{"formula": "Ga3O3(PO4)", "sg": "R3m", "xc": "r²SCAN", "pressure coefficient of the band gap dE_g/dP [meV/GPa]": 60.6, "calculated dE_g/d ln V [eV]": -10.4, "calculated volume deformation potential of the minimum direct band gap [eV]": -10.4, "incompressibility K [GPa]": 172}
{"formula": "Rb2ThF6", "sg": "P-62m", "xc": "r²SCAN", "pressure coefficient of the band gap dE_g/dP [meV/GPa]": 61.4, "calculated dE_g/d ln V [eV]": -2.86, "calculated volume deformation potential of the minimum direct band gap [eV]": -2.52, "incompressibility K [GPa]": 46.7}
{"formula": "NdOF", "sg": "Pnma", "xc": "r²SCAN", "remark": "4f levels left out", "pressure coefficient of the band gap dE_g/dP [meV/GPa]": 10.5, "calculated dE_g/d ln V [eV]": -1.32, "calculated volume deformation potential of the minimum direct band gap [eV]": -2.53, "incompressibility K [GPa]": 126}
{"formula": "BaLa2Ge2S8", "sg": "Cc", "xc": "r2SCAN+rVV10", "pressure coefficient of the band gap dE_g/dP [meV/GPa]": -32.9, "calculated dE_g/d ln V [eV]": 1.35, "calculated volume deformation potential of the minimum direct band gap [eV]": 0.70, "incompressibility K [GPa]": 41.1}
{"formula": "Cs2Cu3ZrF12", "sg": "R-3m", "xc": "r²SCAN", "pressure coefficient of the band gap dE_g/dP [meV/GPa]": -5.9, "calculated dE_g/d ln V [eV]": 0.23, "calculated volume deformation potential of the minimum direct band gap [eV]": 0.25, "slope of ln(magnetic moment) vs. ln(volume)": -0.03, "incompressibility K [GPa]": 38.2}
{"formula": "BaPtF6", "sg": "R-3m", "xc": "r²SCAN", "pressure coefficient of the band gap dE_g/dP [meV/GPa]": 6.3, "calculated dE_g/d ln V [eV]": -0.36, "calculated volume deformation potential of the minimum direct band gap [eV]": -0.77, "incompressibility K [GPa]": 57.0}
{"formula": "beta-Y2NCl3", "xc": "r²SCAN", "pressure coefficient of the band gap dE_g/dP [meV/GPa]": -56.8, "calculated dE_g/d ln V [eV]": 1.10, "calculated volume deformation potential of the minimum direct band gap [eV]": 0.60, "incompressibility K [GPa]": 19.3}
{"formula": "Sr4Sb2O", "sg": "P2_1/m", "xc": "r2SCAN+rVV10", "pressure coefficient of the band gap dE_g/dP [meV/GPa]": 91.5, "calculated dE_g/d ln V [eV]": -2.51, "calculated volume deformation potential of the minimum direct band gap [eV]": -2.51, "incompressibility K [GPa]": 27.4}
{"formula": "CaAs", "sg": "P-62m", "xc": "r2SCAN+rVV10", "pressure coefficient of the band gap dE_g/dP [meV/GPa]": -7.7, "calculated dE_g/d ln V [eV]": 0.40, "calculated volume deformation potential of the minimum direct band gap [eV]": -1.15, "incompressibility K [GPa]": 51.6}
{"formula": "Bi2Cu2HfO4S2", "sg": "I4/mmm", "xc": "r²SCAN", "pressure coefficient of the band gap dE_g/dP [meV/GPa]": 31.2, "calculated dE_g/d ln V [eV]": -3.77, "calculated volume deformation potential of the minimum direct band gap [eV]": -6.10, "incompressibility K [GPa]": 121}
{"formula": "CaMg2BiP", "sg": "P3m1", "xc": "r2SCAN+rVV10", "pressure coefficient of the band gap dE_g/dP [meV/GPa]": -19.3, "calculated dE_g/d ln V [eV]": 0.95, "calculated volume deformation potential of the minimum direct band gap [eV]": -3.33, "incompressibility K [GPa]": 49.1}
{"formula": "SrCaMgSbAs", "sg": "Cmc2_1", "xc": "r2SCAN+rVV10", "pressure coefficient of the band gap dE_g/dP [meV/GPa]": -29.6, "calculated dE_g/d ln V [eV]": 1.20, "calculated volume deformation potential of the minimum direct band gap [eV]": 2.88, "incompressibility K [GPa]": 40.5}
{"formula": "GeTe", "sg": "Pnma", "xc": "r2SCAN+rVV10", "pressure coefficient of the band gap dE_g/dP [meV/GPa]": -220, "calculated dE_g/d ln V [eV]": 4.92, "calculated volume deformation potential of the minimum direct band gap [eV]": 1.64, "incompressibility K [GPa]": 22.3, "observed": "GeTe (R3m): bulk modulus = 49.9 GPa"}
{"formula": "SrBi2F8", "sg": "C2/m", "xc": "r²SCAN", "pressure coefficient of the band gap dE_g/dP [meV/GPa]": 4.1, "calculated dE_g/d ln V [eV]": -0.32, "calculated volume deformation potential of the minimum direct band gap [eV]": -0.91, "incompressibility K [GPa]": 77.2}
{"formula": "Sr2CuAgSb2", "sg": "P-6m2", "xc": "r2SCAN+rVV10", "pressure coefficient of the band gap dE_g/dP [meV/GPa]": -30.6, "calculated dE_g/d ln V [eV]": 1.48, "calculated volume deformation potential of the minimum direct band gap [eV]": -1.44, "incompressibility K [GPa]": 48.6}
{"formula": "FeTi4(PO4)6", "sg": "P-1", "xc": "r2SCAN+U", "pressure coefficient of the band gap dE_g/dP [meV/GPa]": -40.9, "calculated dE_g/d ln V [eV]": 4.49, "calculated volume deformation potential of the minimum direct band gap [eV]": 4.71, "slope of ln(magnetic moment) vs. ln(volume)": -0.07, "incompressibility K [GPa]": 110}